Computed values

Zn5Al2S8 (I-4m2)
functional: DFT (r2SCAN)
nearest neighbours (Al–S): 2.23 Å
nearest neighbours (Zn–S): 2.30 Å